Simulation summary

According to r²SCAN+rVV10, the random-alloy phase of Cd₀.₇₅Sn₀.₂₅S in #186 (remark: The cell didn't keep the structure that is given, since its atoms moved up to 2.0 Å from their sites and it was strained by 5%, so its values are those of a distorted form) has a mixing energy of 14.7 meV/atom, an interaction parameter of 0.157 eV per shared site, a density of 4.74 g/cm³ and a volume above Vegard's law of -2.6 %.
At the HSE06 level, the (0001) surface plane of As₆O₂₄SrZr₄ in #148 (outermost layer Zr, subsurface 3 O and 3 O, from the bulk band edges) shows an electron affinity of 2.4 eV.
According to HSE06, the complex formed by substitutional Ga and a monovacancy in c-silicon has a transition level above valence band (+1/0) of 0.25 eV, a transition level below conduction band (+1/0) of 0.89 eV, a transition level above valence band (0/-1) of 0.64 eV and a transition level below conduction band (0/-1) of 0.50 eV.
According to r²SCAN with HSE06 band edges, a substitutional C impurity at the N site in orthorhombic tantalum(V) nitride (8f site at (0, 0.05, 0.12), in equilibrium with the host's decomposition products) has a formation energy with Fermi level at valence band top (charge +3) of -1.61 eV, a formation energy with Fermi level at valence band top (charge +2) of 0.12 eV and a formation energy with Fermi level at valence band top (charge +1) of 1.49 eV.